Within dielectric-dependent PBE0, the B0.9Hf0.1O1.55/GaN insulator-semiconductor interface (remark: a learned potential made the glass) is found to have a computed insulator gap of 9.47 eV.